Simulation summary

Si-O bond cleavage in Si(C₆H₅)(OH)₂-OSiH₃ by HF₂⁻ in water (cluster model of a low-k film or silane monolayer), explicit solvation by 3 further H2O, 1 mol dm⁻³ etchant, associative mechanism as an alternative to the lowest route found / ωB97M-V/C-PCM//B3LYP-D4 (remark: this method missed its lab check) / Gibbs energy barrier at 25 °C (largest rise from the reactants or any minimum reached first) 54.8 kJ/mol
H₃PO₄-induced splitting of Zr(OH)F₂-OZr(OH)₃ (ZrO₂ model cluster) at its Zr–O bond under aqueous conditions, 3 additional explicit H₂O, etchant at 1 mol L⁻¹, path starting with binding of the new group at the metal center / PBE0-D3(BJ)/SMD//B3LYP-D4 (remark: this method missed its lab check; the metal has fewer neighbors than in many solids, so may react far more easily than its film; the metal may hold too few waters; ωB97M-V's barriers on metals are below measured ones; forms with a further bridge, which can be much lower, were left out) / Gibbs energy barrier at 25 °C (largest rise from the reactants or any minimum reached first) 52.6 kJ/mol / log10 of the Eyring rate per bond in s⁻¹ (25 °C, 1 mol/L of etchant) 3.6